{"formula": "reactant-side complex (gas-phase protolysis, Nb(OH)3F2 + H2O → Nb(OH)4F + HF)", "case": "spin multiplicity 1", "xc": "ωB97X-D3(BJ)", "hydrogen–fluorine distance for the bond that the reaction forms [Å]": 2.20, "H–F Mayer BO (bond made in the reaction)": 0.00}
{"formula": "orthorhombic SiTi", "sg": "#62", "case": "Ga interstitial defect (Ga(i))", "xc": "DFT-r2SCAN", "remark": "not checked against measurements; it pushes an atom of Si off its site", "heat of solution of Ga from bulk gallium [eV]": 4.18}
{"formula": "a free-standing (111) film of 6 cation layers cut from monoclinic (P21/c) ZrO2", "case": "bare, doped with 1 Ti for Zr per 49 Å² cell, dopants in the middle layers", "xc": "r2SCAN+rVV10", "remark": "not checked against measurements", "dopant formation energy with rutile TiO2 as source and monoclinic ZrO2 as sink [eV per Ti]": 0.352, "absolute change in vacuum-level offset upon doping [eV]": 0.20}
{"formula": "fcc Cu Σ7(321)[-111] symmetric tilt GB with N solute", "case": "solute in interstitial positions, 1.05 per nm² of boundary area", "xc": "DFT-r2SCAN", "shortest nitrogen-copper distance [Å]": 1.91, "N solute Bader net charge [e]": -1.24, "expansion normal to the boundary relative to the clean boundary [Å]": 0.07}
{"formula": "O vacancy plus added NH near the interface between amorphous HfO2 and the amorphous In2O3 beneath it", "case": "within non-crystalline HfO2, 2.0 Å from interface no. 1", "xc": "HISS", "remark": "one site in one model; a lower state of another sort isn't counted; a lower structure may be missing; the passivant doesn't stay bonded at the defect; includes a wider rearrangement of the stack; not checked against measurements", "NH-radical binding energy (bound if >0), q = +2 before and after binding [eV]": 2.40}
{"formula": "bare monoclinic ZrO2(001)", "case": "ordered monolayer of the thiol C4H10S (R-SH → RS* + H*, R = butyl, H* on a surface anion), 3.73 molecules per nm², 1 per cell", "xc": "BEEF-vdW on rev-vdW-DF2 geometries", "remark": "not checked against measurements; the surface may rebuild to a lower form", "reaction energy per molecule relative to the uncoated surface and gas-phase molecules (negative = favorable) [eV]": -0.96}
{"formula": "orthorhombic NiSi", "sg": "#62", "case": "F randomly substituted for Si, c = 12.0/100 per lattice site, or 24% relative to Si sites only", "xc": "DFT-PBEsol", "remark": "the lattice partly rebuilt itself on relaxing; a cell changed shape, which a film might not allow; not fully relaxed", "typical F–F NN distance [Å]": 2.59, "typical nearest-neighbor distance from F to Si [Å]": 2.83, "typical nearest-neighbor distance from F to Ni [Å]": 2.01, "typical Si–Si NN distance [Å]": 2.57, "typical nearest-neighbor distance from Si to Ni [Å]": 2.24, "typical Ni–Ni NN distance [Å]": 2.58}
{"formula": "(111) surface of germanium with every outermost atom terminated by a single hydrogen atom", "case": "etch step (*Ge)SiH2Cl + HF(g) → *GeH + SiH2ClF(g) (HF breaking the last Si-Ge back bond), lateral cell size: 1.25 nm²", "xc": "HSE06-D3(BJ)//r2SCAN+rVV10", "remark": "not checked against measurements", "adsorption energy E_ads before reaction (negative = exothermic) [eV]": -0.22, "ΔE (separated reactants → separated products) [eV]": -0.66, "energy of the adsorbed products relative to the separated reactants [eV]": -0.94, "desorption energy of the gas-phase product [eV]": 0.28}
{"formula": "NH2-terminated α-cristobalite SiO2(101) at 4.9 NH2 nm⁻²", "case": "etch step (*O)3SiF + HF(g) + H2O(g) → (*O)2SiF2 + *OH + H2O(g) (HF breaking the Si-O back bond, with H2O as the proton's relay), lateral cell size: 1.63 nm²", "xc": "HSE06-D3(BJ)//r2SCAN+rVV10 with a CCSD(T) cluster correction", "remark": "r2SCAN+rVV10 missed its lab check on barriers; the surface is metastable, as it has a lower form", "ETS (relative to separated reactants) [eV]": 0.35, "reverse activation energy relative to the adsorbed products [eV]": 0.62}
{"formula": "polar orthorhombic (Pca21) HfO2 with Gd on 12.5% of the cation sites and compensating vacancies on 3.12% of the O sites", "case": "clamped to the polar phase's (001) plane at -2% biaxial strain, in its own lowest orientation, one quasi-random Hf28Gd4O62 cell", "xc": "r2SCAN+rVV10", "effective coordination of Gd atoms": 6.8, "mean bond length around Gd [Å]": 2.314, "effective coordination of Hf atoms": 6.5, "mean bond length around Hf [Å]": 2.119, "effective coordination of O atoms": 3.3, "mean bond length around O [Å]": 2.133}
{"formula": "reaction MoCl4(g) + 4 SiH3N(CH3)2(g) → MoSi2(s) + 4 CH3NCH2(g) + 2 SiCl2(g) + 8 H2(g)", "xc": "ωB97M-V with measured sublimation enthalpies and rev-vdW-DF2's formation energy of the solid", "remark": "this method missed its lab check", "enthalpy change of the reaction at 298 K [eV]": 3.11}
{"formula": "N2H4* dissociation to NH2NH* + H* on CH2CHCH2/Ir(111) with 2.9 CH2CHCH2 species/nm²", "case": "periodic surface cell of 1.03 square nanometres", "xc": "r2SCAN+rVV10//rev-vdW-DF2", "remark": "the same calculation in rev-vdW-DF2 missed its lab check on clean surfaces' barriers; the layer rearranges into a higher form than its reference, and a lower one may exist", "reverse activation barrier from the separately adsorbed products [eV]": 1.14}
{"formula": "capacitor at V = 0 (film: wurtzite Al0.67Sc0.33N (0001), both electrodes: TiN (111) with Ti termination)", "case": "8 cation planes thick, ordered alloy with zigzag chains of the rarer cation, rock-salt TiN strained to fit the film, abrupt single-domain model, polarized from bottom to top, with one N vacancy in the layer of cation plane 4 from the bottom, one per 55 Å², neutral cell, planes counted from the interface that the polarization points away from", "xc": "r2SCAN+rVV10", "remark": "not checked against measurements; the electrode is strained by up to 5.6%", "DOS at the Fermi level in cation layer 7 [per eV per cation]": 0.0052, "DOS at the Fermi level in cation layer 8 [per eV per cation]": 0.017}
{"formula": "aqueous [Sn(H3SiO4)(OH)(H2O)2] complex", "case": "seesaw, singlet, ligand bound by 1 O, protonated at O ×3; ligand, in any protonation state: silicate", "xc": "ωB97M-V/SMD//B3LYP-D4 with 12 explicit outer waters", "net IAO charge on the outer-sphere waters [e]": -0.03}
{"formula": "bare Ru(0001)", "case": "band of the antisymmetric C-H stretch of CH3 bonded to three Ru (4 modes per cell) at the reacting site before the step AlMe2* → AlMe* + Me* (earlier: AlMe3 monomer dissociates at its bond to Me), 1.0 nm² cell", "xc": "DFT-PBEsol", "remark": "one Me had left the Al atom beforehand, which the equation doesn't show; other bonds also changed, which the equation doesn't show", "⟨d⟩ of the stretching bonds [Å]": 1.135}
{"formula": "oxygen vacancy (V_O) in the vicinity of the HfSiO4/Si(001) interface", "case": "7.1 Å into the amorphous HfSiO4 from interface 1, the upper (001) face of Si against HfSiO4, total charge +1, reaction: H in the O vacancy → the vacancy + H on a nearby anion", "xc": "HISS + transition-state theory with a kT/h prefactor", "remark": "one path at one site in one model; the products have a lower arrangement; not checked against measurements", "zero-point-corrected log10 of the reverse reaction rate in s⁻¹ at 125 °C": 7.3, "zero-point-corrected log10 of the reverse reaction rate in s⁻¹ at 400 °C": 9.8}
{"formula": "atomistic model 3 of SiO2 on the (001) surface of silicon", "case": "added N atom (bonded to 2 H at 1.00 to 1.01 Å and 1 Si at 1.71 Å; 0.2 Å into the amorphous SiO2 from the interface) at a Si dangling bond (backed by three Si, a centre of the Pb family) with added NH2 (charge 0; 0.1 Å into the amorphous SiO2 from the interface) in a stack", "xc": "DFT-HSE06", "remark": "one small model of the interface", "q_IAO(N) in the ground state [e]": -0.92}
{"formula": "amorphous Ga-Zn oxide (Ga:Zn = 2:1)", "case": "O atom (bonded to 2 Ga and 2 Zn at 1.93 to 2.01 Å), defect-free, quenched sample 4", "xc": "r2SCAN with semicore states", "remark": "such values missed their lab check; a learned potential made the glass", "electric quadrupole coupling constant C_Q of the O-17 nucleus [MHz]": 2.67}
{"formula": "reaction Al(CH3)3* → Al(CH3)2* + CH3* on Al-terminated γ-TiAl(110) precovered with 6.6 I per nm²", "case": "periodic surface cell of 1.37 square nanometres", "xc": "rev-vdW-DF2", "remark": "this method missed its lab check on clean surfaces' barriers; the surface itself rearranges; the saddle has no imaginary mode on a rigid slab; the layer rearranges into a higher form than its reference, and a lower one may exist; may include a further rebuilding of the surface; getting through the layer probably has a higher barrier", "activation energy from the adsorbed reactant [eV]": 1.71}
{"formula": "Ga-substituted polar orthorhombic Hf0.25Zr0.75O2 with Ga on 6.25% of cation sites and 1.56% of the O sites vacant to compensate it", "case": "fully relaxed, one Zr23Hf7Ga2O63 SQS, lowest unconstrained polarization switching pathway found for 32 f.u.", "xc": "DFT-r2SCAN", "remark": "not checked against measurements", "energy barrier to polarisation reversal, ΔEb [meV per formula unit]": 25.1}
{"formula": "amorphous InGaZnO4 generated with a cooling rate of 3 K/ps", "case": "O atom (neighbours Ga at 1.81 Å (which has 4 O), Ga at 1.82 Å (4 O), Zn at 2.01 Å (5 O)), undefected host, quenched structure no. 6, broadening width 1 eV, energies corrected to reproduce the experimental peak in ZnO", "xc": "LAK with a full core hole on r2SCAN geometries", "remark": "not checked against measurements; a learned potential made the glass", "oxygen K-edge photoabsorption cross section at peak 1 of 2 [Mb]": 1.20, "X-ray absorption cross-section σ at the 2nd of 2 O K-edge peaks [Mb]": 0.50}
{"formula": "Si0.5Ge0.5(100) surface with OH on the Si atom and H on the Ge atom of every dimer, on alternating sides of the dimer row", "case": "etch step (*Ge)(*GeH)(*Si)Si(OH) + HF(g) + HF(g) → (*Ge)(*Si)SiF(OH) + *GeH2 + HF(g) (HF breaking the Si-Ge dimer bond, with a second HF as the proton's relay), initial coordination shell of Si: O at 1.66 Å, Si at 2.36 Å, two Ge at 2.40 and 2.46 Å, rupture of the 2.46 Å bond, supercell area 1.22 nm²", "xc": "HSE06-D3(BJ)//r2SCAN+rVV10 with a ωB97M-V cluster correction", "remark": "r2SCAN+rVV10 missed its lab check on barriers; a higher saddle may lie on the way; one random arrangement of the alloy", "reaction barrier measured from the adsorbed initial state [eV]": 1.82}
{"formula": "rhombohedral Sb2Te3", "sg": "R-3m", "case": "Pd on Sb's site", "xc": "DD-RSH-CAM", "remark": "a further charge may be stable; this method missed its lab check", "max. stable charge state q [e]": 0.00}
{"formula": "β-phase Si3N4(0001) with mixed surface termination, 6.0 NH2 plus 6.0 NH per nm²", "case": "etch step (*N)2(*NH)Si(NH2) + HF(g) + HF(g) → (*N)(*NH)SiF(NH2) + *NH + HF(g) (HF breaking the Si-N back bond (to *N), with a second HF as the proton's relay), in-plane supercell area: 1.50 nm2", "xc": "rev-vdW-DF2//r2SCAN+rVV10", "remark": "not checked against measurements; a better way to the gas may need less", "desorption energy (E_des) of the gas-phase product [eV]": 0.29}
{"formula": "α-Al2O3", "sg": "R-3c", "case": "Be on Al's site, charge +1, spin 1, about C1 symmetry, nucleus: O with 3 Al at 1.89 to 1.98 Å, with the most spin, mean of 2 alike", "xc": "PBEsol on HSE06 geometries", "¹⁷O A_iso [MHz]": -12.7, "anisotropic part b of the ¹⁷O hyperfine interaction (A∥ = a_iso + 2b) [MHz]": -42.6, "e²qQ/h for ¹⁷O [MHz]": -7.88, "spin density integrated over the atom's Voronoi cell [electrons]": 0.573}
{"formula": "bare Mo(110) surface", "case": "surface Mo atom (bonded to 10 Mo, and to 4 C of the adsorbate; 0.2 Å above the adsorbate-free surface's top heavy atom) beside intact adsorbed CpH, adsorbed at a surface density of 0.89 × 10¹⁴ per cm²", "xc": "RPBE ΔSCF on r2SCAN+rVV10 geometries", "remark": "its lab check passed, but had no case like this", "BE(Mo 3d5/2) relative to the Fermi edge with single-line experimental calibration [eV]": 228.00, "Mo 3d5/2 CLS relative to the substrate component [eV]": 0.11}
{"formula": "attack of HF(aq) that breaks the Si–N bond of Si(NHSiH3)2(NH2)-NHSiH3 (a cluster representing silicon nitride)", "case": "microsolvated by 3 extra waters, 1 mol/L etchant, associative route", "xc": "PBE0-D3(BJ)/SMD//B3LYP-D4", "remark": "this method missed its lab check", "G_rel of the 4th intermediate (adduct, 25 °C, separated reactants as reference) [kJ/mol]": -6.4, "G(TS4) − G(separated reactants) for Si-N cleavage at 25 °C [kJ/mol]": 5.7}
{"formula": "N on O's site near the interface of amorphous HfO2 on amorphous InGaZn4O7", "case": "1.7 Å into the amorphous HfO2 from interface 2, at a site bonded to 3 Hf, Fermi level at the VBM of amorphous InGaZn4O7, against N2 molecules and O2 molecules", "xc": "DFT-r2SCAN", "remark": "one site in one model; includes a wider rearrangement of the stack; not converged with the cell's size; not checked against measurements", "defect formation energy in charge state +5 [eV]": -1.75, "defect formation energy in charge state +4 [eV]": -0.27, "defect formation energy in charge state +3 [eV]": 1.87}
{"formula": "bare Rh(111) surface", "case": "surface Rh atom (bonded to 9 Rh, and to C of the adsorbate; level with the adsorbate-free surface's top heavy atom; one of 3 alike) beside the adsorbed product of the step Pt(MeCp)Me3 → Pt(MeCp)Me2* + Me*, adsorbed at a surface density of 1.01 × 10¹⁴ per cm²", "xc": "r2SCAN on r2SCAN+rVV10 geometries", "remark": "the product may have lower forms", "ground-state partial charge on Rh from Bader analysis [e]": 0.05, "Bader atomic charge q(Rh) in the core-hole final state, hole charge counted [e]": -0.07}
{"formula": "Si dangling bond (backed by one Ge, one O and one Si) with As in place of the Si near the interface of HfO2/SiO2 on Si0.5Ge0.5(001) strained to Si", "case": "0.6 Å into Si0.5Ge0.5 from interface 1 (top (001) face of Si0.5Ge0.5, in contact with SiO2)", "xc": "DFT-HSE06", "remark": "one site in one model; shallow levels aren't counted", "stable charge state across the Si0.5Ge0.5 band gap [e]": 0.00}
{"formula": "gaseous Co2(CO)8", "case": "name: dicobalt octacarbonyl", "xc": "B2GP-PLYP-D3(BJ)//ωB97X-D3(BJ)", "remark": "not checked against measurements; the double hybrid and the other functionals disagree", "electron affinity E(optimized neutral) − E(optimized anion) [eV]": 0.06}
{"formula": "amorphous In-Zn mixed oxide with a molar In-to-Zn ratio of 1:2", "case": "O atom (bonded to 2 In and 2 Zn; 3.43 Å from the defect) at an O vacancy holding two H (charge 0; as two H on metals; the missing O was bonded to 2 In and 1 Zn; nearest metals Zn at 1.8 Å, In at 1.9 Å, In at 2.4 Å, In at 3.1 Å and Zn at 3.6 Å)", "xc": "HSE06 on r2SCAN geometries", "remark": "such values missed their lab check; a learned potential made the glass", "electric quadrupole coupling constant C_Q of the O-17 nucleus [MHz]": 1.66}